open-framework elemental silicon (Si24) | Boltzmann equation in r²SCAN | ratio of coherence conductivity κ$_{c}$ to total lattice thermal conductivity κ$_{L}$ at 300 K (BTE with the r2SCAN functional): 0.22 % | maximum-to-minimum directional phonon thermal conductivity ratio at 300 K from the r²SCAN functional: 2.58 | lattice thermal conductivity along the least conductive direction at 300 K (r2SCAN): 35.68 W/(m·K) | mean relative phonon linewidth at 300 K (r2SCAN): 0.3 % | average lattice thermal conductivity at 300 K from the Boltzmann transport equation with r2SCAN: 64.36 W/(m·K) [experiment: Si (diamond, Fd-3m): thermal conductivity 1.5 W/(cm K)]
Gd3As2Te (space group P-3m1) | Boltzmann equation in r²SCAN | ratio of coherence conductivity κ$_{c}$ to total lattice thermal conductivity κ$_{L}$ at 300 K (BTE with the r2SCAN functional): 0.71 % | average phonon linewidth-to-frequency ratio at 300 K from the Boltzmann transport equation with r2SCAN: 0.43 %
Cr$_{3}$GaMg$_{2}$S$_{8}$ (space group #166) | Boltzmann equation in r²SCAN | ratio of coherence conductivity κ$_{c}$ to total lattice thermal conductivity κ$_{L}$ at 300 K (BTE with the r2SCAN functional): 2.58 % | average phonon linewidth-to-frequency ratio at 300 K from the Boltzmann transport equation with r2SCAN: 0.86 %
Al$_{2}$InP$_{3}$ (space group #9) | Boltzmann equation in r²SCAN | ratio of coherence conductivity κ$_{c}$ to total lattice thermal conductivity κ$_{L}$ at 300 K (BTE with the r2SCAN functional): 0.45 % | κ$_{ph}$ anisotropy ratio (max/min, 300 K, r2SCAN-BTE): 1.21 | minimum principal component of κ$_{ph}$(300 K) from the BTE at the r²SCAN level: 21.69 W/(m·K) | average phonon linewidth-to-frequency ratio at 300 K from the Boltzmann transport equation with r2SCAN: 0.48 % | orientationally averaged κ$_{lat}$ at 300 K from r2SCAN: 24.39 W/(m·K)
GaCd$_{2}$CuTe$_{4}$ (space group #121) | Boltzmann equation in r²SCAN | ratio of coherence conductivity κ$_{c}$ to total lattice thermal conductivity κ$_{L}$ at 300 K (BTE with the r2SCAN functional): 2.25 % | κ$_{ph}$ anisotropy ratio (max/min, 300 K, r2SCAN-BTE): 1.09 | minimum principal component of κ$_{ph}$(300 K) from the BTE at the r²SCAN level: 4.11 W/(m·K) | average phonon linewidth-to-frequency ratio at 300 K from the Boltzmann transport equation with r2SCAN: 1.74 % | average lattice thermal conductivity at 300 K from the Boltzmann transport equation with r2SCAN: 4.36 W/(m·K) | average lattice thermal conductivity at 300 K for a grain size of 20 nm (r2SCAN): 1.28 W/(m·K)
Mg$_{5}$Te$_{4}$S (space group #119) | Boltzmann equation in r²SCAN+rVV10 | ratio of coherence conductivity κ$_{c}$ to total lattice thermal conductivity κ$_{L}$ at 300 K (BTE with the r2SCAN functional): 1.00 % | κ$_{ph}$ anisotropy ratio (max/min, 300 K, r2SCAN-BTE): 1.54 | minimum principal component of κ$_{ph}$(300 K) from the BTE at the r²SCAN level: 5.59 W/(m·K) | average phonon linewidth-to-frequency ratio at 300 K from the Boltzmann transport equation with r2SCAN: 0.90 % | average lattice thermal conductivity at 300 K from the Boltzmann transport equation with r2SCAN: 7.62 W/(m·K)
In$_{4}$SbAs$_{3}$ (space group #215) | Boltzmann equation in r²SCAN+rVV10 | ratio of coherence conductivity κ$_{c}$ to total lattice thermal conductivity κ$_{L}$ at 300 K (BTE with the r2SCAN functional): 1.04 % | average phonon linewidth-to-frequency ratio at 300 K from the Boltzmann transport equation with r2SCAN: 1.00 %
GaTaO$_{4}$ (gallium orthotantalate) (space group #12) | Boltzmann equation in r²SCAN | ratio of coherence conductivity κ$_{c}$ to total lattice thermal conductivity κ$_{L}$ at 300 K (BTE with the r2SCAN functional): 4.70 % | κ$_{ph}$ anisotropy ratio (max/min, 300 K, r2SCAN-BTE): 1.59 | lattice thermal conductivity along the least conductive direction at 300 K (r2SCAN): 7.20 W/(m·K) | average phonon linewidth-to-frequency ratio at 300 K from the Boltzmann transport equation with r2SCAN: 2.32 % | average lattice thermal conductivity at 300 K from the Boltzmann transport equation with r2SCAN: 9.02 W/(m·K)
Cs$_{3}$GeTe$_{3}$ (space group #15) | Boltzmann equation in r²SCAN | ratio of coherence conductivity κ$_{c}$ to total lattice thermal conductivity κ$_{L}$ at 300 K (BTE with the r2SCAN functional): 51.00 % | κ$_{ph}$ anisotropy ratio (max/min, 300 K, r2SCAN-BTE): 1.76 | minimum principal component of κ$_{ph}$(300 K) from the BTE at the r²SCAN level: 0.17 W/(m·K) | average phonon linewidth-to-frequency ratio at 300 K from the Boltzmann transport equation with r2SCAN: 5.62 % | orientationally averaged κ$_{lat}$ at 300 K from r2SCAN: 0.22 W/(m·K)
SnHf$_{3}$O$_{8}$ (space group #3) | Boltzmann equation in r²SCAN | ratio of coherence conductivity κ$_{c}$ to total lattice thermal conductivity κ$_{L}$ at 300 K (BTE with the r2SCAN functional): 3.00 % | κ$_{ph}$ anisotropy ratio (max/min, 300 K, r2SCAN-BTE): 1.55 | minimum principal component of κ$_{ph}$(300 K) from the BTE at the r²SCAN level: 8.48 W/(m·K) | average phonon linewidth-to-frequency ratio at 300 K from the Boltzmann transport equation with r2SCAN: 1.30 % | average lattice thermal conductivity at 300 K from the Boltzmann transport equation with r2SCAN: 11.41 W/(m·K) | average lattice thermal conductivity at 300 K for a grain size of 20 nm (r2SCAN): 4.21 W/(m·K)
RbSbBrF$_{3}$ (space group #2) | Boltzmann equation in r²SCAN+rVV10 | ratio of coherence conductivity κ$_{c}$ to total lattice thermal conductivity κ$_{L}$ at 300 K (BTE with the r2SCAN functional): 27.62 % | κ$_{ph}$ anisotropy ratio (max/min, 300 K, r2SCAN-BTE): 1.45 | minimum principal component of κ$_{ph}$(300 K) from the BTE at the r²SCAN level: 0.56 W/(m·K) | average phonon linewidth-to-frequency ratio at 300 K from the Boltzmann transport equation with r2SCAN: 6.37 % | average lattice thermal conductivity at 300 K from the Boltzmann transport equation with r2SCAN: 0.66 W/(m·K)
BeZn$_{3}$Te$_{4}$ (space group #215) | Boltzmann equation in r²SCAN | ratio of coherence conductivity κ$_{c}$ to total lattice thermal conductivity κ$_{L}$ at 300 K (BTE with the r2SCAN functional): 0.87 % | κ$_{ph}$ anisotropy ratio (max/min, 300 K, r2SCAN-BTE): 1.00 | minimum principal component of κ$_{ph}$(300 K) from the BTE at the r²SCAN level: 15.35 W/(m·K) | average phonon linewidth-to-frequency ratio at 300 K from the Boltzmann transport equation with r2SCAN: 0.65 % | average lattice thermal conductivity at 300 K from the Boltzmann transport equation with r2SCAN: 15.35 W/(m·K) | average lattice thermal conductivity at 300 K for a grain size of 50 nm (r2SCAN): 4.5 W/(m·K)
LuCuS2 (space group P3m1) | Boltzmann equation in r²SCAN | ratio of coherence conductivity κ$_{c}$ to total lattice thermal conductivity κ$_{L}$ at 300 K (BTE with the r2SCAN functional): 2.00 % | κ$_{ph}$ anisotropy ratio (max/min, 300 K, r2SCAN-BTE): 1.35 | minimum principal component of κ$_{ph}$(300 K) from the BTE at the r²SCAN level: 4.44 W/(m·K) | average phonon linewidth-to-frequency ratio at 300 K from the Boltzmann transport equation with r2SCAN: 3.10 % | orientationally averaged κ$_{lat}$ at 300 K from r2SCAN: 5.48 W/(m·K)
BaSr$_{2}$OsO$_{8}$ (space group #10) | Boltzmann equation in r²SCAN | ratio of coherence conductivity κ$_{c}$ to total lattice thermal conductivity κ$_{L}$ at 300 K (BTE with the r2SCAN functional): 8.00 % | κ$_{ph}$ anisotropy ratio (max/min, 300 K, r2SCAN-BTE): 1.49 | minimum principal component of κ$_{ph}$(300 K) from the BTE at the r²SCAN level: 2.34 W/(m·K) | average phonon linewidth-to-frequency ratio at 300 K from the Boltzmann transport equation with r2SCAN: 2.50 % | orientationally averaged κ$_{lat}$ at 300 K from r2SCAN: 2.83 W/(m·K)
PbCu2CdSeS3 (space group Cm) | Boltzmann equation in r²SCAN | ratio of coherence conductivity κ$_{c}$ to total lattice thermal conductivity κ$_{L}$ at 300 K (BTE with the r2SCAN functional): 2.47 % | average phonon linewidth-to-frequency ratio at 300 K from the Boltzmann transport equation with r2SCAN: 2.60 %
InSbSe (space group Pm) | Boltzmann equation in r²SCAN+rVV10 | ratio of coherence conductivity κ$_{c}$ to total lattice thermal conductivity κ$_{L}$ at 300 K (BTE with the r2SCAN functional): 0.87 % | κ$_{ph}$ anisotropy ratio (max/min, 300 K, r2SCAN-BTE): 8.04 | minimum principal component of κ$_{ph}$(300 K) from the BTE at the r²SCAN level: 0.87 W/(m·K) | average phonon linewidth-to-frequency ratio at 300 K from the Boltzmann transport equation with r2SCAN: 0.94 % | average lattice thermal conductivity at 300 K from the Boltzmann transport equation with r2SCAN: 3.30 W/(m·K)
Hg2Ge2AsP3 (space group C2) | Boltzmann equation in r²SCAN | ratio of coherence conductivity κ$_{c}$ to total lattice thermal conductivity κ$_{L}$ at 300 K (BTE with the r2SCAN functional): 3.00 % | mean relative phonon linewidth at 300 K (r2SCAN): 1.5 %
La$_{2}$N$_{2}$S (space group #15) | Boltzmann equation in r²SCAN | ratio of coherence conductivity κ$_{c}$ to total lattice thermal conductivity κ$_{L}$ at 300 K (BTE with the r2SCAN functional): 4.91 % | maximum-to-minimum directional phonon thermal conductivity ratio at 300 K from the r²SCAN functional: 1.29 | lattice thermal conductivity along the least conductive direction at 300 K (r2SCAN): 2.99 W/(m·K) | mean relative phonon linewidth at 300 K (r2SCAN): 2.3 % | average lattice thermal conductivity at 300 K from the Boltzmann transport equation with r2SCAN: 3.42 W/(m·K)
MgCd2S3 (space group Cmc21) | Boltzmann equation in r²SCAN+rVV10 | ratio of coherence conductivity κ$_{c}$ to total lattice thermal conductivity κ$_{L}$ at 300 K (BTE with the r2SCAN functional): 1.32 % | κ$_{ph}$ anisotropy ratio (max/min, 300 K, r2SCAN-BTE): 1.23 | minimum principal component of κ$_{ph}$(300 K) from the BTE at the r²SCAN level: 5.64 W/(m·K) | average phonon linewidth-to-frequency ratio at 300 K from the Boltzmann transport equation with r2SCAN: 1.31 % | average lattice thermal conductivity at 300 K from the Boltzmann transport equation with r2SCAN: 6.24 W/(m·K)
Bi$_{2}$Ca$_{4}$O$_{9}$ (space group #165) | Boltzmann equation in r²SCAN+rVV10 | ratio of coherence conductivity κ$_{c}$ to total lattice thermal conductivity κ$_{L}$ at 300 K (BTE with the r2SCAN functional): 6.53 % | ratio of the largest to the smallest principal lattice thermal conductivity at 300 K in r2SCAN with van der Waals interactions: 1.15 | vdW-corrected r2SCAN phonon thermal conductivity κ$_{ph}$ in the direction of poorest heat conduction at 300 K: 5.63 W/(m·K) | mean fractional phonon linewidth ⟨Γ/ω⟩ at T = 300 K from vdW-corrected r²SCAN: 1.7 % | average lattice thermal conductivity at 300 K from the Boltzmann transport equation with r2SCAN: 6.17 W/(m·K)
Ga$_{3}$LaBaO$_{7}$ (space group #35) | Boltzmann equation in r²SCAN | ratio of coherence conductivity κ$_{c}$ to total lattice thermal conductivity κ$_{L}$ at 300 K (BTE with the r2SCAN functional): 26.17 % | κ$_{ph}$ anisotropy ratio (max/min, 300 K, r2SCAN-BTE): 1.17 | minimum principal component of κ$_{ph}$(300 K) from the BTE at the r²SCAN level: 1.68 W/(m·K) | average phonon linewidth-to-frequency ratio at 300 K from the Boltzmann transport equation with r2SCAN: 3.75 % | average lattice thermal conductivity at 300 K from the Boltzmann transport equation with r2SCAN: 1.83 W/(m·K)
NaZn2InTe4 (space group I-42m) | Boltzmann equation in r²SCAN+rVV10 | ratio of coherence conductivity κ$_{c}$ to total lattice thermal conductivity κ$_{L}$ at 300 K (BTE with the r2SCAN functional): 4.70 % | κ$_{ph}$ anisotropy ratio (max/min, 300 K, r2SCAN-BTE): 1.26 | minimum principal component of κ$_{ph}$(300 K) from the BTE at the r²SCAN level: 1.45 W/(m·K) | average phonon linewidth-to-frequency ratio at 300 K from the Boltzmann transport equation with r2SCAN: 2.10 % | average lattice thermal conductivity at 300 K from the Boltzmann transport equation with r2SCAN: 1.70 W/(m·K)
Mg3ZnTe4 (space group P-43m) | Boltzmann equation in r²SCAN | ratio of coherence conductivity κ$_{c}$ to total lattice thermal conductivity κ$_{L}$ at 300 K (BTE with the r2SCAN functional): 0.99 % | κ$_{ph}$ anisotropy ratio (max/min, 300 K, r2SCAN-BTE): 1.00 | lattice thermal conductivity along the least conductive direction at 300 K (r2SCAN): 11.7 W/(m·K) | average phonon linewidth-to-frequency ratio at 300 K from the Boltzmann transport equation with r2SCAN: 0.91 % | average lattice thermal conductivity at 300 K from the Boltzmann transport equation with r2SCAN: 11.65 W/(m·K)
Ga$_{2}$Cu$_{2}$TeSe$_{3}$ (space group #5) | Boltzmann equation in r²SCAN | ratio of coherence conductivity κ$_{c}$ to total lattice thermal conductivity κ$_{L}$ at 300 K (BTE with the r2SCAN functional): 1.52 % | κ$_{ph}$ anisotropy ratio (max/min, 300 K, r2SCAN-BTE): 1.18 | minimum principal component of κ$_{ph}$(300 K) from the BTE at the r²SCAN level: 6.44 W/(m·K) | average phonon linewidth-to-frequency ratio at 300 K from the Boltzmann transport equation with r2SCAN: 1.71 % | orientationally averaged κ$_{lat}$ at 300 K from r2SCAN: 7.01 W/(m·K)
Sn$_{2}$BeMgAs$_{4}$ (space group #82) | Boltzmann equation in r²SCAN+rVV10 | ratio of coherence conductivity κ$_{c}$ to total lattice thermal conductivity κ$_{L}$ at 300 K (BTE with the r2SCAN functional): 0.27 % | κ$_{ph}$ anisotropy ratio (max/min, 300 K, r2SCAN-BTE): 1.10 | minimum principal component of κ$_{ph}$(300 K) from the BTE at the r²SCAN level: 14.98 W/(m·K) | average phonon linewidth-to-frequency ratio at 300 K from the Boltzmann transport equation with r2SCAN: 0.56 % | isotropically averaged lattice contribution to the thermal conductivity at 300 K (vdW-corrected r2SCAN): 15.9 W/(m·K)
GaIn$_{3}$O$_{6}$ (space group #148) | Boltzmann equation in r²SCAN | ratio of coherence conductivity κ$_{c}$ to total lattice thermal conductivity κ$_{L}$ at 300 K (BTE with the r2SCAN functional): 5.26 % | κ$_{ph}$ anisotropy ratio (max/min, 300 K, r2SCAN-BTE): 1.19 | minimum principal component of κ$_{ph}$(300 K) from the BTE at the r²SCAN level: 10.47 W/(m·K) | average phonon linewidth-to-frequency ratio at 300 K from the Boltzmann transport equation with r2SCAN: 1.96 % | average lattice thermal conductivity at 300 K from the Boltzmann transport equation with r2SCAN: 11.79 W/(m·K)
Zn$_{2}$CaTe$_{3}$ (space group #9) | Boltzmann equation in r²SCAN+rVV10 | ratio of coherence conductivity κ$_{c}$ to total lattice thermal conductivity κ$_{L}$ at 300 K (BTE with the r2SCAN functional): 19.48 % | κ$_{ph}$ anisotropy ratio (max/min, 300 K, r2SCAN-BTE): 1.25 | minimum principal component of κ$_{ph}$(300 K) from the BTE at the r²SCAN level: 0.72 W/(m·K) | average phonon linewidth-to-frequency ratio at 300 K from the Boltzmann transport equation with r2SCAN: 4.17 % | average lattice thermal conductivity at 300 K from the Boltzmann transport equation with r2SCAN: 0.81 W/(m·K)
BeMgS$_{2}$ (space group #122) | Boltzmann equation in r²SCAN | ratio of coherence conductivity κ$_{c}$ to total lattice thermal conductivity κ$_{L}$ at 300 K (BTE with the r2SCAN functional): 1.02 % | κ$_{ph}$ anisotropy ratio (max/min, 300 K, r2SCAN-BTE): 1.19 | minimum principal component of κ$_{ph}$(300 K) from the BTE at the r²SCAN level: 21.43 W/(m·K) | average phonon linewidth-to-frequency ratio at 300 K from the Boltzmann transport equation with r2SCAN: 0.59 % | orientationally averaged κ$_{lat}$ at 300 K from r2SCAN: 24.15 W/(m·K)
ZrOTe (space group P4/nmm) | Boltzmann equation in r²SCAN+rVV10 | ratio of coherence conductivity κ$_{c}$ to total lattice thermal conductivity κ$_{L}$ at 300 K (BTE with the r2SCAN functional): 1.10 % | κ$_{ph}$ anisotropy ratio (max/min, 300 K, r2SCAN-BTE): 6.50 | minimum principal component of κ$_{ph}$(300 K) from the BTE at the r²SCAN level: 2.09 W/(m·K) | average phonon linewidth-to-frequency ratio at 300 K from the Boltzmann transport equation with r2SCAN: 1.74 % | isotropically averaged lattice contribution to the thermal conductivity at 300 K (vdW-corrected r2SCAN): 9.75 W/(m·K)
Ga$_{2}$MgGeN$_{4}$ (space group #121) | Boltzmann equation in r²SCAN | ratio of coherence conductivity κ$_{c}$ to total lattice thermal conductivity κ$_{L}$ at 300 K (BTE with the r2SCAN functional): 0.14 % | κ$_{ph}$ anisotropy ratio (max/min, 300 K, r2SCAN-BTE): 1.00 | lattice thermal conductivity along the least conductive direction at 300 K (r2SCAN): 89.0 W/(m·K) | average phonon linewidth-to-frequency ratio at 300 K from the Boltzmann transport equation with r2SCAN: 0.41 % | average lattice thermal conductivity at 300 K from the Boltzmann transport equation with r2SCAN: 89.32 W/(m·K)
AgGaSeS (space group Cc) | Boltzmann equation in r²SCAN | ratio of coherence conductivity κ$_{c}$ to total lattice thermal conductivity κ$_{L}$ at 300 K (BTE with the r2SCAN functional): 15.75 % | κ$_{ph}$ anisotropy ratio (max/min, 300 K, r2SCAN-BTE): 1.20 | minimum principal component of κ$_{ph}$(300 K) from the BTE at the r²SCAN level: 0.68 W/(m·K) | average phonon linewidth-to-frequency ratio at 300 K from the Boltzmann transport equation with r2SCAN: 4.19 % | average lattice thermal conductivity at 300 K from the Boltzmann transport equation with r2SCAN: 0.73 W/(m·K)
AlZn$_{2}$CuTe$_{4}$ (space group #121) | Boltzmann equation in r²SCAN | ratio of coherence conductivity κ$_{c}$ to total lattice thermal conductivity κ$_{L}$ at 300 K (BTE with the r2SCAN functional): 0.90 % | maximum-to-minimum directional phonon thermal conductivity ratio at 300 K from the r²SCAN functional: 1.01 | lattice thermal conductivity along the least conductive direction at 300 K (r2SCAN): 11.22 W/(m·K) | mean relative phonon linewidth at 300 K (r2SCAN): 1.0 % | average lattice thermal conductivity at 300 K from the Boltzmann transport equation with r2SCAN: 11.26 W/(m·K)